First-principles data

When the reaction Li(DME)* + F* → Li vacancy + LiF(DME)(g) (DME = 1,2-dimethoxyethane) at a top Li atom (originally bonded to 5 F) on LiF(100) (1.18 nm² cell) is calculated with ωB97M-V//r²SCAN+rVV10 (remark: not checked against measurements), the energy to desorb the etch product is 3.51 eV.

When the reaction OH* + EtOH → OEt* + H2O (surface group's replacement) on hydroxylated β-Ga2O3 substrate, (010) face, OH site density 5.8 nm^-2 (terminal) and 5.8 nm^-2 (bridging) (periodic surface cell, 1.37 nm²) is calculated with transition-state theory on rev-vdW-DF2//r²SCAN+rVV10 (remark: not checked against measurements; the barrier may be largely the molecule's release from another site; the products lie above the transition state), the base-10 logarithm of the rate constant (s⁻¹) at 300 °C, with the adsorbed state as the initial state is 8.2 and the base-10 logarithm of the rate constant (s⁻¹) at 400 °C, with the adsorbed state as the initial state is 8.9.